When the (100) RbKCaH4 surface (I4mm) (11.0 Å thick layer) is calculated with r²SCAN, the EA is 0.60 eV. We ran r²SCAN on an isolated sheet of NiBi2F8 and found that its EA is 5.03 eV. When the (11-20) Rb2KAt3 surface (P-3m1) (10.4 Å thick layer) is calculated with r²SCAN, the EA is 1.89 eV. We ran vdW-DF3-opt1 on the (100) perovskite SrHfS3 surface (Pnma) (10.6 Å thick layer) and found that its EA is 4.57 eV. We ran rVV10 on a sheet of Bi2Te3 (Pnma) (2 layers) and found that its EA is 4.40 eV. When Bi2Te3 (R-3m) is measured, the electron affinity is 5.2 eV. When an isolated sheet of YHBrI is calculated with r2SCAN+rVV10 (remark: doubtful), the EA is 2.56 eV. We ran PBEsol on the (10-11) surface of BaZn2Bi2 (P-3m1) (7.2 Å film) and found that its EA is 3.65 eV. When the (110) SnSi2Ge3 surface (C2/m) (film thickness: 7.9 Å, termination: H) is calculated with SCAN+rVV10, the EA is 3.54 eV. When the (100) Cs2PdH4 surface (P42/mnm) (12.2 Å thick layer) is calculated with r²SCAN, the EA is 1.13 eV. We ran rVV10 on an isolated sheet of PbZnSeTe (P3m1) (layer count 2) (remark: doubtful) and found that its EA is 5.11 eV. When the (110) GeSi3 surface (I-42d) (film thickness: 3.9 Å, termination: H) is calculated with HSEsol+SOC, the EA is 2.66 eV. When the (110) SrPdTe surface (I41md) (14.1 Å thick layer) is calculated with r²SCAN, the EA is 3.10 eV.